First-principles data

r²SCAN+rVV10 gives the band of the bend of OH bonded to Si (mixed with the bend of OH bonded to Ga; the lower in wavenumber of 2 such; 2 modes per cell) at the reacting site before the step Ga-O-H* + HfCl4 → Ga-O-HfCl3* + HCl (earlier: GaMe3 binds at O-H and loses Me as CH4, then H2O replaces the grafted group's Me with OH, releasing CH4 (twice)) on hydroxylated α-cristobalite SiO2(101) (single silanols, 4.9 OH/nm²) (1.6 nm² surface cell) a share of the named motion in the band of 50 %.